an extra La atom in phosphosilicate glass with one P to eight Si, charge +1, mean over cells by r2SCAN meta-GGA (remark: the glass is a bond-switching model) -> La Bader charge, initial configuration of migration 2.24 e, N↑ − N↓ in the initial state of migration 0 μ_B, nearest-neighbour distance of La in the initial state of migration 2.16 Å, host strain energy at the start of the migration path 7.59 eV
single La interstitial in amorphous SiO2 containing one OH group for every six Si atoms, charge +1, mean over cells' lowest sites by r2SCAN meta-GGA (remark: the glass is a bond-switching model) -> Q_B(La) 2.24 e, total spin magnetic moment 0 μ_B
Pt (Fm-3m), La on Pt's site at the coherent twin boundary on (111) by r2SCAN meta-GGA -> net atomic charge of La from Bader analysis, site nearest the fault plane 1.49 e, d_NN(La), site closest to fault plane 2.867 Å, Q_Bader(La), far from the fault 1.48 e, shortest interatomic distance to La at a site far from the fault 2.847 Å, ΔV_rel at a site remote from the fault plane 13.2 Å³
La interstitial in a-Ta50Si20N30, relaxed from the largest voids, mean over sites by r2SCAN meta-GGA (remark: a learned potential made the glass) -> QTAIM charge of La at the equilibrium position 1.39 e, volume enclosed by the zero-flux surfaces around La at its equilibrium site 18.7 Å³, on-site magnetic moment of lanthanum in its relaxed configuration 0.0 μ_B, d_NN of La at its relaxed site 2.43 Å
an extra La atom in hydrogenated amorphous silicon nitride (SiN:H) with 20% H, charge +1, mean over cells by r2SCAN meta-GGA (remark: the glass is a bond-switching model; the guest binds to a flaw of the glass in some cells) -> La Bader charge, initial configuration of migration 2.08 e, N↑ − N↓ in the initial state of migration 0 μ_B, nearest-neighbour distance of La in the initial state of migration 2.42 Å, host strain energy at the start of the migration path 5.33 eV
one excess La atom in hydrogenated a-SiCN at 39 at.% H, charge +3, mean over cells' lowest sites by r2SCAN meta-GGA (remark: the glass is a bond-switching model) -> Q_B(La) 2.05 e, total spin magnetic moment 0 μ_B
an extra La atom in amorphous LaAlO3, charge +3, mean over cells by r2SCAN meta-GGA (remark: a learned potential made the glass) -> La Bader charge, initial configuration of migration 2.13 e, N↑ − N↓ in the initial state of migration 0 μ_B, nearest-neighbour distance of La in the initial state of migration 2.37 Å, host strain energy at the start of the migration path 5.54 eV
single La impurity in carbon-doped silicon oxide (SiCOH) with 25% CH2 bridging, charge +2, mean over cells' lowest sites by r2SCAN meta-GGA (remark: the glass is a bond-switching model) -> Q_B(La) 1.74 e, total spin magnetic moment 1 μ_B
hexagonal La2O3, interstitial H atom (H(i)), charge +1 by r2SCAN meta-GGA -> avg. Bader charge (2 La sites, 3.5 Å from defect center) 2.10 e, avg. Bader charge (2 O sites, 3.5 Å from defect center) -1.36 e, avg. Bader charge (2 O sites, 3.6 Å from defect center) -1.44 e, Bader charge of one O atom 3.9 Å from the defect center -1.36 e, Bader charge of one La atom 4.0 Å from the defect center 2.09 e, Bader charge of one La atom 4.2 Å from the defect center 2.09 e
La interstitial in a-Ta2O5, charge +3, mean over cells by r2SCAN meta-GGA (remark: a learned potential made the glass) -> Bader charge of La at the transition state of migration 2.18 e, saddle-point net spin moment for migration 0 μ_B, La nearest-neighbor distance at the top of the migration barrier 2.19 Å, E_strain of the glass (transition state of migration) 4.70 eV
La interstitial in a-Al2O3, charge +3, mean over cells by r2SCAN meta-GGA (remark: a learned potential made the glass) -> Bader charge of La at the transition state of migration 2.12 e, saddle-point net spin moment for migration 0 μ_B, La nearest-neighbor distance at the top of the migration barrier 2.20 Å, E_strain of the glass (transition state of migration) 8.33 eV
La_Ta in a-TaN, mean over sites by r2SCAN meta-GGA (remark: a learned potential made the glass) -> Q_B(La) 1.47 e, Bader region volume of the La atom 17.1 Å³, magnetic moment of the lanthanum atom, m(La) 0.0 μ_B, nearest-neighbor distance of La 2.35 Å
La interstitial in a-Si2N2O, charge +1, mean over cells by r2SCAN meta-GGA (remark: a learned potential made the glass) -> Bader charge of La at the transition state of migration 1.90 e, saddle-point net spin moment for migration 0 μ_B, La nearest-neighbor distance at the top of the migration barrier 2.23 Å, E_strain of the glass (transition state of migration) 8.39 eV
intermetallic Al3Sc (Pm-3m, #221), La replacing Al (La(Al)) by r2SCAN meta-GGA -> net Bader charge of lanthanum 0.34 e, La site moment, m(La) 0.0 μ_B, defect relaxation volume 25.9 Å³, shortest La-Al interatomic distance 2.94 Å, shortest La-Sc interatomic distance 3.03 Å
La interstitial in a-TiO2, charge +3, mean over cells by r2SCAN meta-GGA (remark: a learned potential made the glass) -> Bader charge of La at the transition state of migration 2.17 e, saddle-point net spin moment for migration 0 μ_B, La nearest-neighbor distance at the top of the migration barrier 2.19 Å, E_strain of the glass (transition state of migration) 5.79 eV